Simulation summary

ilmenite-type ZnTiO₃ in R3̄, biaxially strained by +3% in the (0001) plane by PBEsol (remark: doubtful) → harmonic mean of the directional hole effective masses 1.646 m0
In2Se3S2 in Cm by rev-vdW-DF2 (remark: doubtful) → harmonic mean of the directional hole effective masses 0.366 m0
In₂O₃ in C2/m, P = 8 GPa by PBEsol → harmonic mean of the directional hole effective masses 1.171 m0
SnH₄ in I4̄3m by LDA (remark: doubtful) → harmonic mean of the directional hole effective masses 0.993 m0